Calculated properties

When ZnSeO3 (Pnma) is calculated with r²SCAN, the magnetization M is 0.00 μB per atom.

When the (210) surface of PbAl2Te4 (P4/nbm) is calculated with r2SCAN+rVV10 (remark: perhaps lowered by a distortion), the surface energy γ is 0.29 J/m2.

We ran r²SCAN on HoRh6Ge4(10-11) (P-6m2) and found that its surface energy γ is 1.80 J/m2.

When In11Se16 (P-4m2) is calculated with r²SCAN, the width of the photon-energy interval showing hyperbolic behaviour is 0.00 eV, the C*_ab is 5, the color coordinate L* is 59, the color coordinate a* is 0.00, the CIE 1976 colour parameter b* is -5 and the lowest plasma energy ħω_p over all polarisations is 1.63 eV.